Formula	Space group	Method	Result
NaAgPuI6	P312	r2SCAN+rVV10	ΔE to next VB (same spin) 0.00 eV
CsAgCrCl6	C2	r2SCAN+U+rVV10	ΔE to next VB (same spin) 0.00 eV
Li2CoW2O8	P-1	r2SCAN+U	ΔE to next VB (same spin) 0.08 eV
FrYMnSe3	Cmcm	r2SCAN+rVV10	ΔE to next VB (same spin) 0.00 eV
Sr2SmCu2NbO8	I4/mcm	r²SCAN	ΔE to next VB (same spin) 0.00 eV
ordered Sr1.5Ca0.5CuO3	Cm	r²SCAN	ΔE to next VB (same spin) 0.12 eV
Ba4Ru3TaO12	R-3m	r²SCAN	ΔE to next VB (same spin) 0.10 eV
SrLaCuGaO5	Cc	r²SCAN	ΔE to next VB (same spin) 0.68 eV
FeGa2SeS3	P1	r²SCAN	ΔE to next VB (same spin) 0.94 eV
Li5FeO4	Pbca	r2SCAN+U	ΔE to next VB (same spin) 0.00 eV
NiAs-type manganese monoselenide	-	r²SCAN	ΔE to next VB (same spin) 0.00 eV
Tl3PaPu3Se8	R-3m	r2SCAN+rVV10	ΔE to next VB (same spin) 0.59 eV
CaLaAgFeO6	Pc	r2SCAN+U	ΔE to next VB (same spin) 0.00 eV
KLuCoO3	Cmcm	r2SCAN+U	ΔE to next VB (same spin) 0.17 eV
ZnVSi2O6	C2/c	r2SCAN+U	ΔE to next VB (same spin) 0.00 eV
Ni(UO2)2(PO4)2·12H2O	P-1	r2SCAN+U+rVV10	ΔE to next VB (same spin) 0.19 eV; separation of the valence-band edges of the two spin channels 0.21 eV
Li2Cu2NpSe4	C2/m	r²SCAN	ΔE to next VB (same spin) 0.08 eV
ordered Rb0.5Li0.5PuSe2	Cmcm	r2SCAN+rVV10	ΔE to next VB (same spin) 0.00 eV
ZrCl2 (zirconium(II) chloride)	P-1	r2SCAN+rVV10	ΔE to next VB (same spin) 0.02 eV
CoAlCr4S8	F-43m	r²SCAN	ΔE to next VB (same spin) 0.43 eV
MnFeF4	Pnc2	r2SCAN+U	ΔE to next VB (same spin) 0.96 eV
Sr2NpO2N2	I4/mmm	r²SCAN	ΔE to next VB (same spin) 0.37 eV
SrFeSi4O10	P4/ncc	r2SCAN+U	ΔE to next VB (same spin) 0.00 eV; separation of the valence-band edges of the two spin channels 0.29 eV
Sr3Nb2VO9	P-3m1	r2SCAN+U	ΔE to next VB (same spin) 0.09 eV
Rb3KFe2O8	P-3m1	r2SCAN+U	ΔE to next VB (same spin) 0.00 eV
ZnMn2Cl6	C2/c	r2SCAN+U+rVV10	ΔE to next VB (same spin) 0.00 eV
CuCrW2O8	C2/c	r2SCAN+U	ΔE to next VB (same spin) 0.01 eV
Eu4OBr6	P63mc	r2SCAN+rVV10	ΔE to next VB (same spin) 0.00 eV
SrCr2SnO6	R3	r2SCAN+U	ΔE to next VB (same spin) 0.11 eV
NaReH2Cl8	P-1	r2SCAN+rVV10	ΔE to next VB (same spin) 0.10 eV
Cu3Ga2(SeO3)6	P21/c	r²SCAN	ΔE to next VB (same spin) 0.14 eV
ZnMo2O4	Fd-3m	r2SCAN+U	ΔE to next VB (same spin) 0.09 eV